Computed values

Within HISS, an O vacancy near the interface of SiO2 on the polar faces of 4H-SiC (SiO2/4H-SiC interface #2 (C-face, (000-1)), 2.5 Å on the amorphous SiO2 side, bonded to 2 Si) (remark: one site in one model; the same calculation in HSE06 missed its lab check) is found to have an E_t − E_v (+2/0), 4H-SiC of 0.74 eV.